DFT results

PBEsol run on Au2BaO2 (I41/amd) finished: lowest q = 0 optical phonon frequency ν_opt (minus sign if imaginary) = 26.19 1/cm, mean electronic dielectric constant ε_∞ = 6.881, zero-frequency electronic refractive index (directional average) = 2.623
HSE06 run on CdRbPO4 (I-4) finished: calculated smallest direct gap = 5.186 eV
HSE06 run on Ga2CoRu (P4/mmm) finished: density of states within about 0.2 eV of the Fermi energy = 0.233 states/eV per atom, ⟨v_F⟩ = 8.833 10⁵ m/s, isotropic shear modulus μ (Hill approximation) = 118.3 GPa, modulus of elasticity (Hill average) = 300.1 GPa, c11 = 372.1 GPa, c12 = 126.6 GPa
r2SCAN+D3(BJ) run on SbTe2 (C2/m) finished: ΔE_f = -0.08 eV atom⁻¹